With DFT-HSE06, we obtain for tetragonal Ta₂SrK₂O₇ in I4/mmm (ε_[110] = -3%, uniaxial) a conduction-band effective mass of 0.44 m_e.

With DFT-r2SCAN, we obtain for Sr2HfPtO6 in C2/m (at 20 GPa) (remark: doubtful) a conduction-band effective mass of 0.47 m_e.

With DFT-r2SCAN, we obtain for CuAlTe2 in I-42d (-1.5% uniaxial strain along [001]) a conduction-band effective mass of 0.21 m_e.

With mTASK, we obtain for double perovskite cesium sodium scandium chloride in Fm3̄m (remark: doubtful) a conduction-band effective mass of 4.10 m_e.

Calculations on orthorhombic YbCs₂BrCl₃ in Cmmm with DFT-r2SCAN yield a conduction-band effective mass of 0.40 m_e.

With DFT-HSE06, we obtain for monoclinic Al₂B₄As₃PSb₂ in Cm (+3% axial strain along [010] at fixed cross-section) a conduction-band effective mass of 0.17 m_e.

Calculations on rhombohedral SnGa₂MgO₆ in R3 with rSCAN yield a conduction-band effective mass of 0.27 m_e.

With DFT-HSE06, we obtain for hexagonal AgLiC₂ in P6̄m2 ((0001) biaxial strain, ε∥ = +3%, ε⊥ = 0) a conduction-band effective mass of 0.37 m_e.

Calculations on orthorhombic GaSCl in Amm2 ((001) biaxial strain, ε∥ = +1.5%, ε⊥ = 0) with DFT (LDA) yield a conduction-band effective mass of 0.35 m_e.

Calculations on AsCl5 in C2/m (at 1 GPa) with TASK yield a conduction-band effective mass of 0.67 m_e.

Calculations on tetragonal Ti₂Si₃C₅ in I4̄m2 with rMS-RPBEl yield a conduction-band effective mass of 0.42 m_e.

With HSE03+SOC, we obtain for triclinic C₄H₅N₃Se in P1̄ a conduction-band effective mass of 1.86 m_e.

Calculations on Mg8SSe7 in P3m1 (-4.5% biaxial strain in the (0001) plane) with DFT-r2SCAN yield a conduction-band effective mass of 0.23 m_e.

With DFT-r2SCAN, we obtain for tetragonal barium lithium orthosilicate in I4̄2m (+2% (100) biaxial strain) a conduction-band effective mass of 0.55 m_e.

Calculations on monoclinic MoPb₃O₆ in C2/m (-3% (001) biaxial strain) with EV93 yield a conduction-band effective mass of 0.78 m_e.

Calculations on orthorhombic C₁₀H₆P₄O₄ in Fmmm with DFT-r2SCAN yield a conduction-band effective mass of 0.18 m_e.

With DFT-r2SCAN, we obtain for tetragonal YLaO₂Te in I4mm (-2.4% (001) biaxial strain) a conduction-band effective mass of 3.95 m_e.

With DFT-r2SCAN, we obtain for Zn2Cd3S3Se2 in R3m a conduction-band effective mass of 0.14 m_e.

Calculations on rhombohedral BiCsSSe in R3m with DFT-PBEsol yield a conduction-band effective mass of 0.19 m_e.

With HSE06+D3, we obtain for C6H14N2 in P21/c (+2.25% biaxial strain in the (001) plane, other dimensions held) a conduction-band effective mass of 1.32 m_e.

With HSE06+D3(BJ), we obtain for orthorhombic C₂H₆Br₅SeTa in Cmc2₁ ((100) biaxial strain, ε∥ = +1.6%, ε⊥ = 0) (remark: doubtful) a conduction-band effective mass of 3.57 m_e.

Calculations on CsZnP in P-6m2 (-0.8% uniaxial strain along [1-100]) with DFT-PBEsol yield a conduction-band effective mass of 0.18 m_e.

With DFT-r2SCAN, we obtain for LiIrSi2O6 in R3 a conduction-band effective mass of 2.04 m_e.

With DFT-PBEsol, we obtain for tetragonal ordered Mg₀.₅Hg₀.₅GeP₂ in I4̄ a conduction-band effective mass of 0.10 m_e.